DFT results

Formula, Symmetry, Case, Theory, Nearest-neighbor distance of Sb in the bulk [Å], "Lowdin charge of Sb, bulk [e]"
hexagonal Ru, No. 194, "Sb substituting for Ru at the basal ⟨a⟩ edge dislocation, b = 1/3⟨11-20⟩, line direction ⟨1-100⟩, slip plane (0001), one defect per 9.3 Å of dislocation line", DFT-PBEsol, 2.70, 0.13